Computed values

Crystal  Symmetry  System  Functional  Net spin moment of the cell [μB]  Largest spin moment on one atom [μB]
orthorhombic Cs2TiP2  No. 72  H_i (q = 0) defect, 30 atoms/cell  DFT (PBEsol)  1  0.341